According to PBEsol on rescaled r²SCAN geometries, cleavage through a sheet of Sb on Rh sites in the (111) plane of Rh [Fm-3m] (4.0 Sb per nm² or 1 per 4 primitive cells of the plane, neutral cell, cut between atomic planes 2.19 Å apart) (remark: not checked against measurements) has a relaxed W_sep (total for the two surfaces) of 3.88 J/m^2.
According to DFT-r2SCAN, brittle cleavage along a (100) sheet of Pd solutes occupying Cu lattice sites in cubic Cu [Fm-3m, #225] (3.92 Pd atoms/nm² (1 per 4 primitive surface cells), charge-neutral supercell, cleaved between atomic layers 1.79 Å apart) (remark: not checked against measurements) has a relaxed W_sep (total for the two surfaces) of 3.42 J/m^2.
According to r²SCAN+rVV10, NH2 on unpassivated Ge(111) (2×2) with adatoms and rest atoms (molecular adsorption, coverage 0.60 nm⁻²) (remark: this method missed its lab check; the gap nearly closes, so it's sensitive to the cell and method; at best metastable, as a reacted form is lower in r2SCAN+rVV10) has a binding energy to the surface (negative if bound) of -2.67 eV.
According to rev-vdW-DF2//r²SCAN+rVV10, the etch step *Zn + *SH + HCl(g) → *Zn-Cl + H2S(g) (HCl turning SH into H2S) on cubic (zinc-blende) ZnS(110) with one H2S per top Zn, 1/3 dissociated as SH + H (surface unit cell of 1.22 nm²) (remark: not checked against measurements; includes a rearrangement after desorption; the product is barely a minimum; the reference surface relaxed to a lower form) has a ΔE_des of the gaseous product of -0.42 eV.
According to r²SCAN+rVV10 on rescaled r²SCAN geometries, an iodine interstitial (I_i) in hexagonal TaN [P-62m, #189] (I kicks out one N and occupies its site, I2 partial pressure of 1 bar, neglecting compound formation) (remark: not checked against measurements; the small cell strains the interstitial, raising its energy) has a log₁₀ solubility of I (I/host atomic ratio) at 100 °C of -176.7, a log₁₀ solubility of I (I/host atomic ratio) at 400 °C of -100.3 and a log₁₀ solubility of I (I/host atomic ratio) at 800 °C of -64.8.
At the r²SCAN on rescaled PBEsol geometries level, an isolated 4 nm thick (111) slab of cubic Co [Fm-3m, #225] (conduction along [10-1] at 300 K, 20 atomic planes thick) (remark: not checked against measurements; a lower magnetic state may have been missed) shows a ballistic Landauer conductance per width of 59.4 G₀/nm, a ballistic conductance per unit area of 1.13 ×10¹⁵ S/m², a ballistic G/A as a fraction of the bulk value of 0.873, a conductivity relative to bulk at the same constant relaxation time of 0.861 and a ratio of majority-spin to total ballistic conductance of 50 %.
According to DFT-r2SCAN, the 12 O atoms (those within 4 Å of the defect) at an O vacancy holding one H (charge +1; as H on metal; the missing O was bonded to 1 In, 1 Ga and 1 Zn; nearest metals Ga at 1.8 Å, Zn at 1.9 Å, In at 2.3 Å, Ga at 3.2 Å and Ga at 3.5 Å) in amorphous 3:2:1 indium-gallium-zinc oxide (remark: not checked against measurements; a learned potential made the glass; without the cell's charged background, about 0.2 eV higher per unit of positive charge) has an initial-state contribution to the mean oxygen 1s binding-energy shift from the same atoms in the absence of the defect of 0.14 eV.
At the DFT-r2SCAN level, c-Si (Fd-3m) at a substitutional Cd doping level of 7.7×10²⁰ cm⁻³ (atomic fraction 1.56%) (neutral dopants in a periodic supercell, undoped r2SCAN lattice parameters, without SOC) (remark: not checked against measurements; its carriers are neither clearly free nor bound) shows a net magnetic moment per dopant of 1.39 μ_B, a spin magnetic moment at the Cd site of 0.12 μ_B and a magnetic moment on the ligands of Cd of 0.25 μ_B.
According to r²SCAN molecular dynamics, one impact of a neutral 5 eV F atom on bare amorphous InGaZnO4 (incident along the normal, aimed at a point 0.1 Å from the highest In atom, on a line that passes 1.69 Å from O at the top and 0.10 Å from In 1.2 Å below the top, slab at 0 K, depths below the host's highest atom, negative above it) (remark: the total energy wasn't well conserved; one trajectory, not a mean; a learned potential made the glass) has a potential energy change at 56.4 fs of 1.82 eV, a potential energy change at 74.4 fs of 2.61 eV, a potential energy change at 115 fs of 2.39 eV and a potential energy change at 155.7 fs of 2.66 eV.
According to DFT-r2SCAN, a substitutional ruthenium impurity at the aluminum site (Ru_Al) in cubic InAl3P4 [P-43m, #215] (ordered phase of the alloy) has a Q_Bader(Ru), q = +1 of 0.25 e and a Q_Bader(Ru), q = 0 of 0.24 e.
According to ωB97M-V/SMD//B3LYP-D4 with no outer waters, [Cd(C2H3O2)2(H2O)3](aq) (distorted octahedral, singlet, ligand bound by 3 carboxyl O; ligand, in any protonation state: acetate) has an IAO partial charge of Cd of 1.55 e, a mean intrinsic atomic orbital charge per acetate ligand of -0.81 e, an average intrinsic atomic orbital (IAO) charge per coordinated water molecule of 0.02 e and an IAO charge on the most positive H of 0.430 e.
According to PBEsol ΔSCF on r²SCAN+rVV10 geometries, a Hf atom (bonded to 4 N, and to Cl of the surface) of intact adsorbed Hf(NMe2)4 on chlorine-passivated Si0.5Ge0.5(100)-2×1 surface (one Cl on each dimer atom) (coverage = 0.82/nm2) (remark: its lab check passed, but had no case like this; one random arrangement of the alloy; its calibration, in a metal, may not carry over; at best metastable, as a reacted form is lower; less sure for a transition metal in a compound) has an EB(Hf 4f7/2) (adsorbate-free surface E_vac = 0, calibrated to one experimental line) of 20.74 eV.